| Crystal | Space group | System | Theory | Remark | Result | measured |
|---|---|---|---|---|---|---|
| BaAu2GeS4 | I222 | - | r2SCAN+rVV10 | - | lattice thermal conductivity along the most conductive direction at room temperature (BTE, r2SCAN) 2.43 W/mK | - |
| Pd5YAs(001) | P4/mmm | - | DFT-r2SCAN | - | surface energy per unit area 1.15 J/m^2 | - |
| WCrFeO6 | P42nm | - | r2SCAN+U | - | shear modulus 107 GPa; modulus of elasticity in tension 277 GPa | - |
| gray antimony (Sb) | - | - | r2SCAN+D4 | - | calculated density 6.56 g/cm3; energy relative to competing phases 3 meV per atom; N(E_F) 0.07 per eV per atom | density = 6.62 g/cm³ (as-cast) |
| Y4O4S3 | Cm | - | DFT-HSE06 | without LO-TO splitting | maximum zone-center phonon frequency (no LO-TO splitting) 604 cm^-1 | - |
| MnCo2Ni8 | C2/m | - | DFT-r2SCAN | - | magnetization M 1.18 μ_B/atom | - |
| CaSi7N10(100) | Pc | - | r2SCAN+rVV10 | may be polar | surface energy per unit area 2.32 J/m^2 | - |
| DySbO4 | P-1 | - | DFT-r2SCAN | - | average volume per atom 12.5 A^3/atom | - |
| AgGa5S8 | P-42m | - | DFT-r2SCAN | - | lattice thermal conductivity along the most conductive direction at room temperature (BTE, r2SCAN) 5.30 W/mK | - |
| cubic CdS | F-43m | - | r2SCAN+rVV10 | - | electron effective mass for density of states calculations 0.16 m_0; density of states effective mass of holes m_dh 2.31 m_0; electron effective mass in the lightest direction 0.16 m_0; electron effective mass in the heaviest direction 0.16 m_0; absolute CBM offset between spin channels 0.00 eV; minimum energy spacing between the highest and second-highest valence bands near the band edge 0.00 eV | CdS (wurtzite, P63mc): electron mass = 0.21 m_e (300 K) |
| monoclinic WCaSr2O6 | - | - | Boltzmann equation in the hybrid HSE06 | - | ratio of coherences' conductivity κ_C to total lattice thermal conductivity at room temperature (Boltzmann equation, HSE06) 15.75 %; max/min LTC anisotropy at room temperature (DFT-HSE06 + BTE) 1.16; lattice thermal conductivity along the least conductive direction at room temperature (BTE, HSE06) 2.42 W/mK; mean fractional phonon linewidth ⟨Γ/ω⟩ at room temperature from HSE06 3.4 %; average lattice thermal conductivity at room temperature (HSE06) 2.6 W/mK | - |
| karrooite (MgTi2O5) | Cmcm | temperature: 300, grain: 50 | r2SCAN+U | - | largest principal value of the r2SCAN+U BTE lattice thermal conductivity tensor at room temperature 11.73 W/mK; average lattice thermal conductivity of the isotopically pure crystal at room temperature (BTE, r2SCAN+U) 10.95 W/mK; Γ_4ph/Γ_total of heat-carrying phonons at room temperature (r2SCAN+U, BTE) 6.6 %; Λ_50 (r2SCAN+U phonon BTE, 300 K) 67.8 nm; BTE-calculated LTC along the a axis at room temperature using r2SCAN+U 11.73 W/mK; lattice thermal conductivity along the b axis at room temperature (BTE, r2SCAN+U) 10.20 W/mK | - |
| In4HgAs4Se | R3m | - | r2SCAN+rVV10 | - | average volume per atom 28.3 A^3/atom | - |
| Al3Y4Li | Im-3m | - | DFT-r2SCAN | - | average interband ε_2 from 800 to 2500 nm 14.3; mean absorption cross section per unit volume of a small sphere in water at wavelengths from 700 to 1350 nm 3.9 μm² per μm³; mean absorption cross section per unit volume of a small sphere in water at wavelengths from 400 to 700 nm 15.1 μm² per μm³ | - |
| Sc8As6Se | Fm-3m | - | DFT-r2SCAN | - | average volume per atom 21.3 A^3/atom | - |
| CoNa4O3 | Cc | - | r2SCAN+U | without LO-TO splitting | maximum zone-center phonon frequency (no LO-TO splitting) 608 cm^-1 | - |